Simulation summary

Crystal	Space group	System	Method	Remark	Work function [eV]
V2Ta3C5	C2/m	(100) facet, film 8.9 angstroms in thickness	r2SCAN+SOC	-	4.22
InRu4Sc5	P4/mmm	(101) facet, film 9.4 angstroms in thickness	HSE06 hybrid DFT	-	3.61
Fe5TaTi4	P4/mmm	(110) facet, film 4.2 angstroms in thickness	r2SCAN meta-GGA	doubtful	4.18
BiIn3Ag2	Fmm2	(110) facet, film 4.9 angstroms in thickness	r2SCAN meta-GGA	doubtful	4.35
Nb4VGe3	I4/mcm	(101) surface, 11.2 Å film	DFT (PBEsol)	-	4.17
Ir4La8Ba	C2/m	(110) facet, film 8.2 angstroms in thickness	DFT (PBEsol)	-	2.69
Hf2SSe3	-	neutral Hf vacancy (site 3 of 3) in a sheet, 36-atom cell	r2SCAN meta-GGA	doubtful	6.24
CoFeSi	Pnma	(010) facet, film 7.4 angstroms in thickness	r2SCAN meta-GGA	-	4.69
B2 CoSc	-	(110) facet, film 6.5 angstroms in thickness	HSE03	-	3.81
PdPtLa2	-	(11-20) film, ~8 Å thick ({110} of the parent cubic lattice), outermost La replaced by Gd	r2SCAN meta-GGA	-	3.54
CuTiHf	P4/nmm	(110) facet, film 8.6 angstroms in thickness	DFT (PBEsol)	-	4.03
AlTa2Zr3C2	P3m1	(11-20) facet, film 6.3 angstroms in thickness	MGGAC	-	3.29
Zn2InSb2	P-3m1	(10-11) surface, 13.4 Å film	HSEsol	-	4.45
TaRh2	-	(001) film, about 12 Å thick, with Ni for the outermost Rh	DFT (PBEsol)	-	3.91
AlPdTi	P63/mmc	(10-10) facet, film 11.5 angstroms in thickness	DFT (PBEsol)	-	4.91
AuPtScMg	F-43m	(110) facet, film 11.5 angstroms in thickness	r2SCAN+SOC	-	3.89
Pd6MnMg	I4mm	(100) facet, film 5.8 angstroms in thickness	r2SCAN meta-GGA	-	4.57
AlPtLa2	R3m	(11-20) facet, film 11.3 angstroms in thickness	HSE06 hybrid DFT	-	3.24
AgCuAl3	I4mm	(110) surface, 7.9 Å film	r2SCAN+D4	-	4.43
CoZr3Ge2	Pnma	(001) facet, film 5.2 angstroms in thickness	DFT (PBEsol)	-	3.93
Zr2TiCu	P4/mmm	(110) surface, 8.7 Å film	HSE06 hybrid DFT	-	3.94
Ag3Pt	-	(010) film, ~8 Å thick ({110} of the parent cubic lattice), outermost Ag replaced by Cu	HISS	-	4.65
InZnAuBa	R3m	(11-20) facet, film 6.8 angstroms in thickness	optPBE-vdW	-	3.04
BiZnBaSb	I4/mmm	(100) facet, film 11.3 angstroms in thickness	HSE06 hybrid DFT	-	3.78